Simulation summary

With r2SCAN+U, we obtain for BaNi(SeO$_3$)$_2$ (space group C2/c) a magnetisation of 0.15 T.